Crystal & System & Functional & Remark & Result \\
\hline
the gas-phase ligand exchange Mo(N(CH3)2)4 + Si2H6 → MoH(N(CH3)2)3 + CH3N(CH3)SiH2SiH3 & - & PBE0-D3(BJ)//ωB97X-D3(BJ) & not checked against measurements & transition-state enthalpy at 298 K (relative to the separated reactants, triplet path, step 1 of 2) 36.3 kJ/mol \\
oxygen-transfer redox reaction CuI(g) + N$_2$O(g) → CuOI(g) + N$_2$(g) & - & ωB97M-V//ωB97X-D3(BJ) & this method missed its lab check on activation energies; a far lower saddle may exist & transition-state enthalpy at 298 K (relative to the separated reactants, triplet path, step 2 of 2) 150.3 kJ/mol \\
gas-phase reaction Ru(cyclo[CHCHCHCHN])(EtCp) + Si(NH2)4 → Ru(cyclo[CHCHCHCHN])(NH2) + Si(NH2)3(cyclo[C(CH2CH3)CHCHCHCH]) & second reactant: a molecular model of an amino group; surface modeled: silicon nitride & PW6B95-D3(BJ)//ωB97X-D3(BJ) & not checked against measurements & transition-state enthalpy at 298 K (relative to the separated reactants, singlet path, step 2 of 2) 241.1 kJ/mol \\
HfCl$_4$ + SiF$_4$ → HfCl$_3$F + SiClF$_3$ (gas-phase ligand exchange) & - & CCSD(T)//ωB97X-D3(BJ) & not checked against measurements; part of the path wasn't followed, so the barrier may be higher; its basis overbinds saddles with such heavy atoms, so the barrier is probably too low & transition-state enthalpy at 298 K (relative to the separated reactants, singlet path) 74.8 kJ/mol \\
PtF$_6$ + BCl$_3$ → PtClF$_5$ + BCl$_2$F (gas-phase ligand exchange) & - & ωB97M-V//ωB97X-D3(BJ) & not checked against measurements; strong spin-orbit coupling is left out & transition-state enthalpy at 298 K (relative to the separated reactants, triplet path, step 2 of 2) -76.3 kJ/mol \\
gas-phase ligand exchange Ir(Me-amd)(CO)2 + SiH3N(CH3)2 → Ir(N(CH3)2)(CO)2 + SiH3N(C(CH3)(NCH3))(CH3) & Me-amd: N,N'-dimethylacetamidinate & ωB97M-V//ωB97X-D3(BJ) & not checked against measurements; a far lower saddle may exist & transition-state enthalpy at 298 K (relative to the separated reactants, singlet path, step 1 of 2) 20.3 kJ/mol \\
the gas-phase silylation Mo(N(CH3)2)4 + SiH2Cl2 → Mo(N(CH3)2)3(SiHCl2) + HN(CH3)2 & - & PBE0-D3(BJ)//ωB97X-D3(BJ) & not checked against measurements; part of the path wasn't followed, so the barrier may be higher & transition-state enthalpy at 298 K (relative to the separated reactants, singlet path, step 1 of 2) 59.7 kJ/mol \\
Mo(C$_6$H$_6$)(CO)$_2$ + HCl → MoH(C$_6$H$_6$)Cl(CO)$_2$ (gas phase, oxidative addition) & - & PW6B95-D3(BJ)//ωB97X-D3(BJ) & the same calculation in ωB97M-V missed its lab check on activation energies; part of the path wasn't followed, so the barrier may be higher & transition-state enthalpy at 298 K (relative to the separated reactants, singlet path) -59.2 kJ/mol \\
RuOF$_4$ + SiH$_2$Cl$_2$ → RuOClF$_3$ + SiH$_2$ClF (gas-phase ligand exchange) & - & r2SCAN-D4//ωB97X-D3(BJ) & not checked against measurements; DFT didn't confirm the whole path; a lower saddle may exist & transition-state enthalpy at 298 K (relative to the separated reactants, singlet path, step 2 of 2) 18.1 kJ/mol \\
Mo(CH$_2$CHCHCH$_2$)$_2$ + SiH$_2$Cl$_2$ → Mo(CH$_2$CHCHCH$_2$)$_2$(SiH$_2$Cl)Cl (gas phase, oxidative addition) & - & PW6B95-D3(BJ)//ωB97X-D3(BJ) & the same calculation in ωB97M-V missed its lab check on activation energies & transition-state enthalpy at 298 K (relative to the separated reactants, singlet path, step 2 of 2) -121.8 kJ/mol \\
gas-phase reaction Al(CH3)3 + Si(OH)3(Si(OH)3) → Al(Si(OH)3)(CH3)2 + Si(OH)3(CH3) & second reactant: a molecular model of an oxygen vacancy, which is an Si-Si bond; surface modeled: silica & PBE0-D3(BJ)//ωB97X-D3(BJ) & not checked against measurements; another of the model's groups binds in the highest saddle, which may lie too low & transition-state enthalpy at 298 K (relative to the separated reactants, singlet path, step 2 of 2) -39.5 kJ/mol \\
gas-phase oxidative addition TaHCp2 + GeH4 → TaH2(GeH3)Cp2 & - & r2SCAN-D4//ωB97X-D3(BJ) & the same calculation in ωB97M-V missed its lab check on activation energies; DFT didn't confirm the whole path; strong spin-orbit coupling is left out & transition-state enthalpy at 298 K (relative to the separated reactants, triplet path, step 1 of 2) 83.3 kJ/mol \\
MoO$_2$I$_2$ + TiCl$_4$ → MoO$_2$ClI + TiCl$_3$I (gas-phase ligand exchange) & - & PBE0-D3(BJ)//ωB97X-D3(BJ) & not checked against measurements & transition-state enthalpy at 298 K (relative to the separated reactants, singlet path, step 2 of 2) 27.0 kJ/mol \\
Co(CH$_2$CHCH$_2$)(CO)$_3$ + SiCl$_4$ → CoCl(CO)$_3$ + SiCl$_3$CH$_2$CHCH$_2$ (gas-phase ligand exchange) & - & ωB97M-V//ωB97X-D3(BJ) & not checked against measurements & transition-state enthalpy at 298 K (relative to the separated reactants, triplet path, step 2 of 2) 50.4 kJ/mol \\
gas-phase reaction Ti(N(CH3)2)4 + SiH3NHSiH3 → Ti(N(SiH3)2)(N(CH3)2)3 + HN(CH3)2 & second reactant: a molecular model of an imide bridge; surface modeled: silicon nitride & PBE0-D3(BJ)//ωB97X-D3(BJ) & not checked against measurements; one step's saddle wasn't found in DFT & transition-state enthalpy at 298 K (relative to the separated reactants, singlet path, step 2 of 2) 20.9 kJ/mol \\
gas-phase abstraction Ir(acac)(CO)2 + O → Ir(CH3C(O)CHC(CH2)O)(CO)2 + OH & acac: acetylacetonate & ωB97M-V//ωB97X-D3(BJ) & this method missed its lab check on activation energies & transition-state enthalpy at 298 K (relative to the separated reactants, triplet path, step 1 of 2) 20.7 kJ/mol \\
WO(CH$_3$)Cl$_3$ + Al(CH$_3$)$_3$ → WO(CH$_3$)$_2$Cl$_2$ + Al(CH$_3$)$_2$Cl (gas-phase ligand exchange) & - & PBE0-D3(BJ)//ωB97X-D3(BJ) & not checked against measurements; DFT didn't confirm the whole path & transition-state enthalpy at 298 K (relative to the separated reactants, singlet path, step 2 of 2) -28.7 kJ/mol \\
InCl$_3$ + BBr$_3$ → InBrCl$_2$ + BBr$_2$Cl (gas-phase ligand exchange) & - & r2SCAN-D4//ωB97X-D3(BJ) & not checked against measurements & transition-state enthalpy at 298 K (relative to the separated reactants, singlet path, step 1 of 2) -21.6 kJ/mol \\
Mo(CH$_2$CHCH$_2$)$_4$ + BH$_3$ → MoH(CH$_2$CHCH$_2$)$_3$ + BH$_2$CH$_2$CHCH$_2$ (gas-phase ligand exchange) & - & PBE0-D3(BJ)//ωB97X-D3(BJ) & not checked against measurements & transition-state enthalpy at 298 K (relative to the separated reactants, singlet path, step 1 of 2) 34.2 kJ/mol \\
gas-phase ligand exchange Ti(N(CH3)2)3Cp + AlH3 → TiH(N(CH3)2)3 + AlH2Cp & - & ωB97M-V//ωB97X-D3(BJ) & not checked against measurements & transition-state enthalpy at 298 K (relative to the separated reactants, singlet path, step 1 of 2) 10.4 kJ/mol \\
the gas-phase ligand exchange Rh(EtCp)(chd) + AlH3 → RhH(chd) + AlH2(EtCp) & chd: 1,3-cyclohexadiene & ωB97M-V//ωB97X-D3(BJ) & not checked against measurements & transition-state enthalpy at 298 K (relative to the separated reactants, singlet path, step 1 of 2) 11.1 kJ/mol \\
gas-phase oxygen transfer Ir(hfac)(CO)2 + N2O → IrO(hfac)(CO)2 + N2 & hfac: hexafluoroacetylacetonate & PW6B95-D3(BJ)//ωB97X-D3(BJ) & the same calculation in ωB97M-V missed its lab check on activation energies; a far lower saddle may exist & transition-state enthalpy at 298 K (relative to the separated reactants, singlet path, step 1 of 2) 185.8 kJ/mol \\
gas-phase OA reaction Rh(hfac)(CO) + CH$_4$ ⟶ RhH(hfac)(CH$_3$)(CO) & hfac: hexafluoroacetylacetonate & ωB97M-V//ωB97X-D3(BJ) & this method missed its lab check on activation energies & transition-state enthalpy at 298 K (relative to the separated reactants, singlet path, step 2 of 2) -23.6 kJ/mol \\
the gas-phase reaction Si(OCH3)3(CH2CH2CH3) + cyclo[NHSiH2NHSiH2] → Si(OCH3)2(CH2CH2CH3)(NHSiH2NHSiH2OCH3) & second reactant: a molecular model of a silazane ring of two Si; surface modeled: silicon nitride & PW6B95-D3(BJ)//ωB97X-D3(BJ) & not checked against measurements; a structure keeps a stray imaginary mode; a lower saddle may exist & transition-state enthalpy at 298 K (relative to the separated reactants, singlet path, step 2 of 2) 6.3 kJ/mol \\